Calculated properties

BaMg2Cu2 (I4/mmm) by r2SCAN (remark: without LO-TO splitting) => ω_max(Γ) 244 cm-1
Pd2SSe (P-4m2) by LDA => B0 112 GPa